First-principles data

Compound  Case  Theory  Remark  Result
gas-phase oxidative addition of GeH4 to Rh(Me-amd)(CO)2 to give RhH(Me-amd)(GeH3)(CO)2  Me-amd: N,N'-dimethylacetamidinate  PBE0-D3(BJ)//ωB97X-D3(BJ)  the same calculation in ωB97M-V missed its lab check on transition metals' reaction enthalpies  enthalpy of reaction at 298 K -14.8 kJ mol⁻¹
ligand-exchange pathway from SiH2(CH3)2 + BH3 to SiH3CH3 + BH2CH3 in the gas phase  -  r2SCAN-D4//ωB97X-D3(BJ)  not checked against measurements  enthalpy of reaction at 298 K -15.6 kJ mol⁻¹
gas-phase protolysis Rh(EtCp)(chd) + HCl → Rh(chd)Cl + EtCpH  EtCpH: 1-ethylcyclopentadiene, chd: 1,3-cyclohexadiene  r2SCAN-D4//ωB97X-D3(BJ)  the same calculation in ωB97M-V missed its lab check on transition metals' reaction enthalpies  enthalpy of reaction at 298 K 81.5 kJ mol⁻¹
TaI5 + (CH3)2NNH2 → Ta(CH3N(CH3)NH)I4 + HI (protonolysis, gas phase)  -  ωB97M-V//ωB97X-D3(BJ)  this method missed its lab check on transition metals' reaction enthalpies  enthalpy of reaction at 298 K -56.9 kJ mol⁻¹; ΔG of reaction at 100 °C and 1 bar -47.8 kJ mol⁻¹; ΔG of reaction at 200 °C and 1 bar -45.6 kJ mol⁻¹; ΔG of reaction at 300 °C and 1 bar -43.7 kJ mol⁻¹; ΔG of reaction at 400 °C and 1 bar -42.0 kJ mol⁻¹
the gas-phase reaction CoCp(CO) + Si(OH)3(Si(OH)3) → Co(Si(OH)3)2Cp(CO)  second reactant: a molecular model of an oxygen vacancy, which is an Si-Si bond; surface modeled: silica  PBE0-D3(BJ)//ωB97X-D3(BJ)  not checked against measurements  enthalpy of reaction at 298 K -155.2 kJ mol⁻¹
gas-phase oxidative addition Ru(Me-amd)2(CO) + N2H4 → Ru(Me-amd)2(NH2)2(CO)  Me-amd: N,N'-dimethylacetamidinate  PW6B95-D3(BJ)//ωB97X-D3(BJ)  the same calculation in ωB97M-V missed its lab check on transition metals' reaction enthalpies; a species has a lower, rearranged form  enthalpy of reaction at 298 K 3.4 kJ mol⁻¹
MoBr4 + Si2Cl6 → Mo(SiCl3)Br3 + SiBrCl3 (silylation, gas phase)  -  PBE0-D3(BJ)//ωB97X-D3(BJ)  not checked against measurements  enthalpy of reaction at 298 K 0.8 kJ mol⁻¹
gas-phase ligand exchange Ta((CH3)3CN)(N(CH3)2)3 + SiH(CH3)3 → TaH((CH3)3CN)(N(CH3)2)2 + Si(CH3)3(N(CH3)2)  -  PW6B95-D3(BJ)//ωB97X-D3(BJ)  not checked against measurements  enthalpy of reaction at 298 K 39.8 kJ mol⁻¹
gas-phase reaction Mo(N(CH3)2)4 + Si(NH2)4 → Mo(NHSi(NH2)3)(N(CH3)2)3 + HN(CH3)2  second reactant: a molecular model of an amino group; surface modeled: silicon nitride  PBE0-D3(BJ)//ωB97X-D3(BJ)  not checked against measurements; the new group bends back onto the metal, which a surface may not allow; a ground state's spin is unsure  enthalpy of reaction at 298 K 0.3 kJ mol⁻¹
gas-phase reaction Sc(MeCp)3 + NH3 → Sc(MeCp)2(NH2) + MeCpH  -  ωB97M(2)//PBE0-D3(BJ)  not checked against measurements  reaction enthalpy at 298 K 17.2 kJ mol⁻¹
ligand-exchange pathway from RuHCl(CO)3 + SiH4 to RuH2(CO)3 + SiH3Cl in the gas phase  -  PBE0-D3(BJ)//ωB97X-D3(BJ)  not checked against measurements  enthalpy of reaction at 298 K 3.8 kJ mol⁻¹
the gas-phase protolysis MoF5 + H2O2 → Mo(OOH)F4 + HF  -  r2SCAN-D4//ωB97X-D3(BJ)  the same calculation in ωB97M-V missed its lab check on transition metals' reaction enthalpies  enthalpy of reaction at 298 K -18.7 kJ mol⁻¹